Ba2O6RhTa (Fm-3m) by r2SCAN → calculated Eg^dir 1.53 eV